Calculated properties

According to HSE06+D3(BJ)//r2SCAN+rVV10, a 6-atom antimony cluster adsorbed on the hydrogen-passivated 4H-SiC(0001) surface (one H per outermost Si) (lowest-energy structure found, unreacted with the surface) (remark: the same calculation in r2SCAN+rVV10 missed its lab check) has an E_b = (E_slab + n E_atom − E_cluster/slab)/n of 2.45 eV and a reaction energy for dissociation into adsorbed fragments of 4 and 2 atoms of 1.63 eV.
According to HSE06-D3(BJ)//r2SCAN+rVV10, the reaction OH* + MeSO3H → O3SMe* + H2O (surface group's replacement) on hydroxylated (001) surface of anatase TiO2, bearing 4.7 terminal OH groups per square nanometre (periodic surface cell, 1.28 nm²) (remark: not checked against measurements; a higher saddle may lie on the way; the saddle covers only a later part of the step) has a ΔE‡ (from the start of the path) of 0.19 eV, a transition state energy with respect to the isolated reactants of -1.16 eV and an energetic span δE, max(E_j − E_i) with state j after state i, desorption included of 0.81 eV.
According to rev-vdW-DF2, atomic I adsorbed on Si-terminated CoSi2(111) precovered with 1.3 iPr-amd per nm² (1.49 nm² cell, iPr-amd: N,N'-diisopropylacetamidinate) (remark: this method missed its lab check on clean surfaces; the clean surface's cell may differ in width) has a ΔΔE_ads vs. clean surface (positive = weaker binding) of -0.05 eV.
At the DFT-LDA level, Mn substituted on the Sc site at the Al3Sc (L1₂) Σ11 (113)[1-10] symmetric tilt boundary (1.81 solute atoms/nm²) shows a Mn solute magnetic moment of 2.63 Bohr magnetons.
At the PBEsol + Kubo-Greenwood level, tungsten atoms randomly occupying nickel lattice sites in NiSi (nickel monosilicide) [Pnma] (concentration 24% on the nickel sublattice, 12.0 per 100 sites overall, frozen ions, orientationally averaged) (remark: a cell changed shape, which a film might not allow) shows a ρ_0 of 201 uOhm cm and a ratio of residual resistivity ρ_0 to defect content of 17 μΩ cm per % of sites.
At the HSE06 ΔSCF on r2SCAN+rVV10 geometries level, an Al atom (in C2H6Al; bonded to H and C, and to 2 O of the surface) of the adsorbed product of the step O-AlEt2* → O-AlHEt* + CH2=CH2 (earlier: AlEt3 monomer binds at O-H and loses Et as C2H6) on α-cristobalite SiO2(101) with 4.9 single silanols per nm² (coverage 0.61 per nm²) (remark: its lab check passed, but had no case like this; its calibration, in a metal, may not carry over; the product may have lower forms) shows an Al 2p3/2 binding energy (referenced to the vacuum level of the adsorbate-free surface, calibrated to one measured line) of 79.16 eV.
According to LAK ΔSCF on r2SCAN geometries, a metal with a share of the trapped electrons at an O vacancy (charge 0) in In-Ga-Zn oxide (amorphous, 2:1:2 metal atomic ratio) (remark: not checked against measurements; a learned potential made the glass; some sites may ionize in a larger cell) has an In 3d BE shift vs. the defect-free film's In mean (average of the 5 sites with 5 O as bonded neighbors) of -0.37 eV.
At the r²SCAN level, a pair of substitutional Mn and Ru atoms on the Cu sublattice of Cu (copper) [Fm-3m] (2.50 Å pair in a 108-site cell, parent sites 2.53 Å apart, 4 host atoms common to both first shells) (remark: this method missed its lab check on indium's pairs in Cu and Ag) shows a binding energy E_b (positive values indicate an attractive interaction) of 0.209 eV.
At the r2SCAN on r2SCAN+rVV10 geometries level, a surface Ga atom (bonded to 3 O, and to F of the adsorbate; 0.1 Å below the adsorbate-free surface's top heavy atom; one of 2 alike) beside reacted WF6 (split into F5W (on Ga and O) and F (on Ga)) on clean β-Ga2O3(010) surface (surface coverage 0.73 nm⁻²) (remark: the surface is metastable, as it has a lower form; other products may be lower) shows a ground-state q_Bader(Ga) of 1.94 e, a final-state Bader charge of Ga, including the core-hole charge of 2.35 e and a peak-to-peak variation of the initial-state gallium 2p3/2 shift among like atoms of 0.62 eV.
At the HSE06 ΔSCF on r2SCAN geometries level, an In atom (with a share of the trapped electrons; neighbours O at 2.14, 2.15 and 2.20 Å; nearest metal Zn at 2.71 Å; 1.45 Å from the defect) at an O vacancy (charge 0; the missing O was bonded to 1 In and 3 Zn; nearest metals In at 1.5 Å, Zn at 1.9 Å, Zn at 2.2 Å, Zn at 2.9 Å and Zn at 3.3 Å) in amorphous In-Zn oxide (In:Zn = 1:1) (remark: not checked against measurements; a learned potential made the glass) shows a ΔE_B(In 3d) with respect to the pristine-film In average of -0.29 eV.
At the BEEF-vdW on rev-vdW-DF2 geometries level, an ordered monolayer of the amine C12H27N (R-NH2 → RNH2*, R = dodecyl) on pristine TiC(100) (4.29 × 10¹⁴ molecules/cm², 2 per cell) (remark: this kind of calculation missed its lab check; such changes were mostly too negative) shows a WF shift vs. uncoated substrate of -2.24 eV.
At the HSE level, Si incorporated on the Hf sublattice in o-hafnium dioxide [Pca2_1] (overall spin moment 0 μB when the defect charge is 0, 1 μB when it is -1, metastable arrangement when it is 0) (remark: from an extrapolated curve; such barriers missed their lab check, and real ones can be far lower) shows an E_b,n (classical, CC diagram, q = 0 before capture) of 0.07 eV, a nonradiative electron capture barrier in the Marcus approximation, charge state 0 before capture of 0.07 eV and a hole capture barrier from Marcus theory (initial charge state -1) of 1.25 eV.